DFT results

compound; case; expt.; theory; remark; result
Pnnm CaCl2(110) on P-4m2 AlInP2(100) [zincblende (110)]; -; -; r2SCAN+rVV10; -; "work of separation W_sep 0.55 J/m2; shortest interatomic distance across the interface 2.30 Å; interface dipole -0.07 eV"
Fm-3m CsH(100) on R-3m SrZrN2(10-14); -; -; r2SCAN+rVV10; -; "work of separation W_sep 0.40 J/m2; shortest interatomic distance across the interface 2.39 Å; interface dipole -1.58 eV"
orthorhombic BaAu2P4 (001)/cubic gallium arsenide (110); -; -; r2SCAN+rVV10; -; shortest interatomic distance across the interface 2.35 Å
bcc potassium (110)/α-GaGeTe (0001); -; -; r2SCAN+rVV10; -; "shortest interatomic distance across the interface 3.44 Å; interface dipole -1.45 eV"
Si→N substitution at the NiSi(101)/Si(111) junction interface; 1.95×10¹⁴ cm⁻²; -; DFT-r2SCAN; "another sort of site lies lower; an idealized interface; this method failed its lab check"; "energy of the substitutional solute deep inside the Si region, relative to the primary interface site 2.33 eV; energy of an interstitial in bulk Si relative to the main interface site 2.29 eV; relative energy ΔE (Si site, Si atomic layer 6, main interface site = 0) 2.30 eV; energy difference ΔE (substitutional site in the 3rd Si atomic plane minus main interfacial site) 2.03 eV; relative energy when substituting for Si in the first Si atomic layer (main interface site = 0) 1.03 eV; total energy with the impurity replacing Si in the first atomic layer of NiSi minus that with it at the main interface site 0.00 eV"
1L MoSSe (Se side down)/iron (110) interface; -; -; r2SCAN+rVV10; -; "rigid work of separation 1.392 J/m2; vertical distance between the monolayer and the surface 2.309 Å; contact work function 5.057 eV; shift of the vacuum level caused by the 2D overlayer 0.157 eV"
amorphous Ta2O5 on Si(001); -; the interface of Si with Ta2O5: valence band offset 3.25 eV (Si's edge is the higher, film, XPS); r2SCAN with hybrid band edges; "a learned potential made the glass; this method failed its lab check"; "valence band offset (VBO, barrier for holes from Si into Ta2O5) 3.79 eV; CBM of Ta2O5 above the VBM of Si 1.54 eV"
a-ZrO2/largely disordered CaPt interface, interfacial oxygen 2 nm⁻²; -; -; DFT-r2SCAN; "a learned potential made the glass; this method failed its lab check"; gate electrode EWF 3.521 eV